DFT results

- a single Al adatom on Al(111) with Si in a quarter of its top layer: r2SCAN+rVV10 (remark: the added element's arrangement is assumed) distance to the nearest Si atom (at its lowest site) 2.49 Å, height above the clean surface's outermost atom (at its lowest site) 1.72 Å, magnitude of its Hirshfeld spin moment (at its lowest site) 0.00 μB
- one Ir atom adsorbed on Si(111) with each topmost Si atom capped by a single Cl: r2SCAN+rVV10 (remark: the saddle lies beneath the surface; may depend on the cell and k-mesh) distance to the nearest Si atom (at the easiest hop's saddle) 2.29 Å, height above the clean surface's outermost atom (at the easiest hop's saddle) -3.21 Å, magnitude of its Hirshfeld spin moment (at the easiest hop's saddle) 0.10 μB
- lone Mo adatom on the Si-alloyed Cu(111) surface, with Si in 25% of top-layer sites: r2SCAN+rVV10 (remark: functionals disagree on its spin; the added element's arrangement is assumed) distance to the nearest Si atom (at its lowest site) 2.45 Å, height above the clean surface's outermost atom (at its lowest site) 1.95 Å, Bader charge (at its lowest site) 0.35 e, magnitude of its Hirshfeld spin moment (at its lowest site) 3.82 μB
- a single Ir adatom on bare NiSi(010), in the setting Pnma, whose b is the shortest axis: r2SCAN+rVV10 (remark: probably depends on the cell's size; the thin slab distorts; the surface is metastable, as it has a lower form) distance to the nearest Si atom (at the easiest hop's saddle) 2.19 Å, height above the clean surface's outermost atom (at the easiest hop's saddle) 1.40 Å, Bader charge (at the easiest hop's saddle) -1.43 e, magnitude of its Hirshfeld spin moment (at the easiest hop's saddle) 0.00 μB
- isolated Ir adatom on Ir(111) with 0.25 ML of Si substituted into the surface layer: r2SCAN+rVV10 (remark: the program warned about an electronic state; the added element's arrangement is assumed) distance to the nearest Si atom (at its lowest site) 2.22 Å, height above the clean surface's outermost atom (at its lowest site) 1.43 Å, Bader charge (at its lowest site) -0.67 e, magnitude of its Hirshfeld spin moment (at its lowest site) 0.39 μB
- isolated Rh adatom at an Si-alloyed B-type step edge on Rh(111) (Si in alternate edge sites): DFT-PBEsol (remark: the added element's arrangement is assumed) distance to the nearest Si atom (at the step's foot) 2.25 Å, Bader charge (at the step's foot) -0.39 e, magnitude of its Hirshfeld spin moment (at the step's foot) 0.00 μB
- a single W adatom on W(110) with Si in a quarter of its top layer: r2SCAN+rVV10 (remark: the added element's arrangement is assumed) distance to the nearest Si atom (at its lowest site) 2.39 Å, height above the clean surface's outermost atom (at its lowest site) 1.43 Å, Bader charge (at its lowest site) -0.32 e, magnitude of its Hirshfeld spin moment (at its lowest site) 0.00 μB